crystal & case & functional & remark & result \\
\hline
atomic N on the Al-terminated θ-CuAl2(001) surface & the most weakly bound atom of an adsorbed layer of 9.6 N atoms/nm² (7 per cell), with the others left on the surface, most stable site & rev-vdW-DF2 & the layer reconstructs the surface, and other reconstructions may be lower; metastable, as a structure with another adatom moved lies lower & height of the nitrogen atom over the uppermost atoms of the pristine surface 0.75 Å; nearest-neighbor N–Al distance 1.90 Å; nearest-neighbor N–Cu distance 2.09 Å; distance from N to its nearest N neighbor in the adlayer 3.19 Å; Bader charge on N -2.14 e \\
substitutional N at a lattice site 4.5 Å below the stepped Rh(211) surface & N relaxes off the site & rev-vdW-DF2 & - & height of the nitrogen atom over the uppermost atoms of the pristine surface -2.87 Å; off-center displacement of N 2.04 Å; nearest-neighbor N–Rh distance 1.95 Å; Bader charge on N -0.77 e; maximum displacement of the host atoms 0.18 Å \\
subsurface nitrogen occupying an interstitial position in Si-terminated tetragonal MoSi$_2$(112) & 1.2 N atoms/nm², most stable site up to 2.15 Å deep & rev-vdW-DF2 & - & height of the nitrogen atom over the uppermost atoms of the pristine surface -1.02 Å; nearest-neighbor N–Si distance 1.74 Å; Bader charge on N -2.02 e \\